Calculated properties

| compound | symmetry | functional | bulk modulus [GPa] |
|---|---|---|---|
| Hf3Al7Si2 | I-4m2, #119 | r2SCAN | 121 |
| V2CrMnSi | Cm, #8 | r2SCAN | 126 |
| Ti3Ru3AsP2 | P-6, #174 | r²SCAN+rVV10 | 227 |
| BaSr3Mn4O12 | R-3m, #166 | r²SCAN+U | 184 |
| La12Cu6O25 | C2, #5 | r²SCAN+U | 143 |
| PdPtCd2 | P4/mmm, #123 | r2SCAN | 143 |
| HfWRe2N6 | Cmcm, #63 | r2SCAN | 254 |
| MgNi2Sn | Fm-3m, #225 | r2SCAN | 129 |
| Pb2HfTiO6 | R3, #146 | r2SCAN | 120 |
| PbSn3Se4 | P21/m, #11 | r²SCAN+rVV10 | 31 |
| V2CSb | P63/mmc, #194 | r2SCAN | 152 |
| Cu2BeSiO4 | Pc, #7 | r2SCAN | 149 |